First-principles data

Formula & Symmetry & Functional & Result \\
\hline
MoRh4Pt3 & I4/mmm & DFT-r2SCAN & cell volume per atom 14.5 Å^3/atom \\
VF3·3H2O & R3m & r2SCAN+U+rVV10 shifted to the HSE06 gap & n$_{∞}$ 1.48; electronic dielectric constant 2.19; index of refraction at 589 nm 1.49; optical birefringence (λ → ∞) 0.063; birefringence Δn at 589 nm 0.064; Abbe value 69 \\